an O vacancy near the interface of amorphous Al2O3 on amorphous SiO2, 3.2 Å into the amorphous Al2O3 from interface 2, at a site bonded to 3 Al by HSE06 (remark: one site in one model; one charge is only metastable; the glass itself may hold the carrier; this method missed its lab check; includes rebonding) -> charge transition level above the a-Al₂O₃ VBM for -1 → 0, at the fixed geometry of the initial charge state 4.26 eV, relaxation energy after the vertical transition from charge -1 to 0 1.48 eV, ΔQ = (Σ mi ΔR_i²)^½ between charge states 0 and -1 4.7 amu^½ Å